Calculated properties

With CHGNet 0.3.0 (machine-learned potential), we obtain for MoWN$_{4}$ (P$\bar{6}$m2) (under biaxial strain of +2% in the (11$\bar{2}$0) plane) an energy relative to the unstrained cell of 7.665 meV/atom and a mean in-plane stress, positive in tension of 6.178 GPa. With CHGNet 0.3.0 (machine-learned potential), we obtain for Mn6O (P-31m) (-2.25% uniaxial strain along [11-20]) (remark: doubtful: it relaxed to a cell whose proportions differ from the given one's by over 8%) an energy relative to the unstrained cell of 2.326 meV/atom and a uniaxial stress, positive in tension of -3.470 GPa. With PET-MAD-S 1.6+D3(BJ) (machine-learned potential), we obtain for Hg$_{2}$Zn$_{5}$S$_{7}$ (I$\bar{4}$m2) (under biaxial strain of -3% in the (001) plane) an energy relative to the unstrained cell of 9.091 meV/atom and a mean in-plane stress, positive in tension of -2.388 GPa. Calculations on MnFeSn (Pnma) (biaxially strained by -3.6% in the (001) plane, cell otherwise fixed) with MACE-MPA-0 (machine-learned potential) yield an energy relative to the unstrained cell of 33.44 meV/atom and a mean in-plane stress, positive in tension of -10.23 GPa. With r²SCAN+D3(BJ), we obtain for WMo2S2Te4 (P3m1) (+2% uniaxial strain along [11-20], other dimensions held) an energy relative to the unstrained cell of 4.320 meV/atom and a uniaxial stress, positive in tension of 3.006 GPa. With EAM (force field), we obtain for Co$_{5}$Pd$_{2}$Ni$_{5}$ (C2/m) (under biaxial strain of -3% in the (010) plane) an energy relative to the unstrained cell of 12.98 meV/atom and a mean in-plane stress, positive in tension of -6.364 GPa. Calculations on Ba$_{2}$IrAu (R3m) (biaxially strained by +2.4% in the (0001) plane, cell otherwise fixed) with r²SCAN (remark: doubtful) yield an energy relative to the unstrained cell of 11.59 meV/atom. Calculations on Sc$_{6}$Ru$_{4}$CuAu (I4/mmm) (shear strain of +4.5% between the [100] and [001] directions) with MACE-MPA-0 (machine-learned potential) yield an energy relative to the unstrained cell of 5.051 meV/atom and a shear stress of 2.120 GPa. Calculations on tetragonal LaNaK2F6 (I4/m, no. 87) (-0.75% equibiaxial strain in (001)) with r²SCAN yield an energy relative to the unstrained cell of 0.703 meV/atom and a mean in-plane stress, positive in tension of -0.514 GPa. Calculations on ZrIr$_{7}$ (Fm$\bar{3}$m) ([110] axis strained uniaxially by +1%) with PET-OMat-S (machine-learned potential) yield an energy relative to the unstrained cell of 2.076 meV/atom and a uniaxial stress, positive in tension of 4.372 GPa. Calculations on Y$_{2}$In$_{4}$O$_{9}$ (Cm) (under biaxial strain of -1% in the (001) plane) with PET-MAD-S 1.6 (machine-learned potential) yield an energy relative to the unstrained cell of 2.368 meV/atom and a mean in-plane stress, positive in tension of -3.017 GPa. With MACE-MPA-0 (machine-learned potential), we obtain for Sc$_{4}$Mn$_{2}$Fe$_{2}$Si$_{3}$Ge (Pm) (biaxially strained by +3% in the (010) plane, cell otherwise fixed) (remark: doubtful: it relaxed to a cell whose proportions differ from the given one's by over 8%) an energy relative to the unstrained cell of 14.43 meV/atom and a mean in-plane stress, positive in tension of 4.597 GPa. With BEEF-vdW, we obtain for ruthenium tetroxide (RuO$_{4}$) (C2/c) (biaxially strained by +2% in the (001) plane, cell otherwise fixed) an energy relative to the unstrained cell of 0.390 meV/atom and a mean in-plane stress, positive in tension of 0.414 GPa. With PET-MAD-S 1.6 (machine-learned potential), we obtain for Pd$_{2}$Ge (P4/nmm) (under biaxial strain of -2.4% in the (001) plane) an energy relative to the unstrained cell of 13.62 meV/atom and a mean in-plane stress, positive in tension of -6.087 GPa. Calculations on beta-Al2TiO5 (Cmcm) (-1% uniaxial strain along [001]) with MACE-MPA-0 (machine-learned potential) yield an energy relative to the unstrained cell of 0.633 meV/atom and a uniaxial stress, positive in tension of -1.956 GPa. With HSE, we obtain for SrRuFeO6 (P-31c) (-1.5% biaxial strain in the (0001) plane) (remark: doubtful: two programs disagree under PBEsol) an energy relative to the unstrained cell of 4.993 meV/atom.